crystal, space group, method, result
LiSi2N3, Cmc21, G0W0 with the Bethe-Salpeter equation (from r2SCAN), lowest direct exciton energy (G0W0+BSE) 7.24 eV; calculated exciton binding energy included in the optical gap 0.64 eV
TlScF6, R-3, r2SCAN+rVV10, mh* along the heaviest direction 12.69 m_e; VB1–VB2 splitting at the VBM 0.20 eV; smallest splitting between the lowest and next conduction bands near the conduction band minimum 3.03 eV; smallest separation ΔE_min to the next band for near-edge hole states 0.00 eV